Calculated properties

r²SCAN+U run on CaCo3O14P4 (P21/c) finished: largest atomic magnetic moment = 2.64 μ_B, spontaneous magnetization = 0.00 T, energy of the lowest non-ferromagnetic order relative to the ferromagnetic state = -2 meV per magnetic atom
r2SCAN meta-GGA run on BiTe2Y3 (C2/m) finished: net spin moment = 0.00 Bohr magnetons per atom
r2SCAN meta-GGA run on BiCsS4Si (P21/c) finished: crystallographic density Dx = 4.05 g cm⁻³, energy relative to competing phases = -30 meV per atom, E_coh = 3.73 eV/atom [observed: density = 4.225 g/cm³ (monoclinic, 153 K, from X-ray cell)]
r²SCAN+D4 run on S3V (P21/m) finished: crystallographic density Dx = 3.41 g cm⁻³, energy relative to competing phases = 27 meV per atom
r²SCAN+U run on CoNi7O48Ta16 (C2/m) finished: largest atomic magnetic moment = 2.62 μ_B, spontaneous magnetization = 0.01 T, energy of the lowest non-ferromagnetic order relative to the ferromagnetic state = -4 meV per magnetic atom
r²SCAN+rVV10, without spin-orbit coupling, averaged at 300 K, over all directions run on In2TeS2 (I41md) finished: average hole effective mass = 3.70 mₑ
r²SCAN+rVV10 run on B2Ru5Ta3 (110) surface (P4/mbm) finished: surface energy γ = 3.49 J/m^2
DD-r²SCANH with spin-orbit coupling run on Be4CdTe5 (I-4m2) finished: calculated band gap = 2.58 eV